Computed values

BaPb₅O₆ [C2/m, No. 12] / optB88-vdW (remark: doubtful: it includes the strain energy of another functional's geometry) / enthalpy of formation -1.48 eV/atom
BrI [Cmcm, No. 63], -1% biaxial strain in the (001) plane / r²SCAN+D3(BJ) / strain energy 0.292 meV per atom / mean in-plane normal stress in the tension-positive convention -0.100 GPa
Cd₃BeS₂Te₂ [Pm, No. 6] / DFT (r2SCAN) / enthalpy of formation -0.64 eV/atom
ordered Mg₀.₇₅Hg₀.₂₅Se [Pmm2, No. 25] / SevenNet-l3i5 (machine-learned potential) / average volume per atom 28.0 Å³ per atom
Pb3CdSe2Te2 [R-3m], +1.5% biaxial strain in the (11-20) plane / hybrid DFT (HSE06) / theoretical bandgap 1.00 eV
VW₃O₈ [Immm, No. 71], -3.6% uniaxial strain along [001] / DFT (r2SCAN) (remark: doubtful) / strain energy 25.17 meV per atom
GeRhF₆ [R-3, No. 148] / DFT-PBEsol / average DOS within approximately ±0.2 eV of the Fermi level 0.388 states/eV per atom / spin polarization near the Fermi level 97.77 % / highest spin moment of any atom 0.674 Bohr magnetons
Cd₈SSe₂Te₅ [Pmm2, No. 25] / hybrid DFT (HSE06) / enthalpy of formation -0.63 eV/atom
Ti₅Mo₄ [P-3m1, No. 164], -2.4% biaxial strain in the (10-10) plane / PET-OMat-S (machine-learned potential) / strain energy 8.053 meV per atom / mean in-plane normal stress in the tension-positive convention -3.753 GPa
Ir₃Co₄Rh [P4mm, No. 99], at 6 GPa / DFT-PBEsol / average volume per atom 12.0 Å³ per atom
ScTaCoSi₂ [C2/m, No. 12], at 8 GPa / DFT (r2SCAN) / average volume per atom 14.1 Å³ per atom
MoTi4N5 [I4/mmm] / DFT (r2SCAN) / average volume per atom 9.6 Å³ per atom